Simulation summary

[hybrid DFT (HSE06)] GeSi13 (P1, no. 1): calculated largest spacing between adjacent energy levels near the Fermi level = 1.141 eV, calculated gap between the highest occupied and lowest unoccupied levels = 1.141 eV
[PBEsol+DMFT] Fe2GaAl (Pm-3m, no. 221): largest lasting magnetic moment of any d shell in the paramagnetic regime = 0.832 Bohr magnetons, largest unscreened (instantaneous) d-shell local moment = 1.876 Bohr magnetons